## RhCaN [P42/mmc, #131]
r2SCAN results
E_form: -0.74 eV/atom

## NiCuPt10 [P2/m, #10]
r2SCAN results
E_form: -0.02 eV/atom

## ZnSc2Zr [P4/mmm]
BEEF-vdW results
E_form: -0.19 eV/atom

## ordered InTe0.25Se0.25S0.5 [P1, #1]
SevenNet-0+D3(BJ) (machine-learned potential) results
E_form: -0.48 eV/atom

## GePtS2Te2 [P-3m1]
vdW-DF-C09 results
E_form: -0.36 eV/atom

## Cu5Ta [P-62m, #189]
SevenNet-l3i5 (machine-learned potential) results
remark: doubtful: it relaxed to a cell whose proportions differ from the given one's by over 8%
E_form: 0.09 eV/atom

## Mo2CoB2 [Immm]
PET-OMat-S (machine-learned potential) results
E_form: -0.50 eV/atom

## Sn6AuCo3 [R-3m, #166]
HSE06 results
E_form: 0.09 eV/atom

## Al5MoTi6 [Cmmm, #65]
optPBE-vdW results
E_form: -0.33 eV/atom

## Au2SiSe3 [Cmc21, #36]
PET-OMAD-S (machine-learned potential) results
E_form: -0.14 eV/atom

## CH7Al3O [P-1, #2]
LDA results
remark: doubtful: it includes the strain energy of another functional's geometry
E_form: 0.05 eV/atom

## PtMnP [P4/nmm, #129]
MACE-MPA-0 (machine-learned potential) results
E_form: -0.23 eV/atom

## Cd8Mg [I4/mmm, #139]
HSE06 results
E_form: -0.02 eV/atom

## PbIr2Ca2 [Immm, #71]
r2SCAN results
E_form: -0.46 eV/atom

## Al6CuNi3Pt2 [Amm2, #38]
HSE06 results
remark: doubtful: it includes the strain energy of another functional's geometry
E_form: -0.78 eV/atom

## Au3PdRbC6N6 [P312, #149]
vdW-DF3-opt2 results
remark: doubtful: it includes the strain energy of another functional's geometry
E_form: 0.34 eV/atom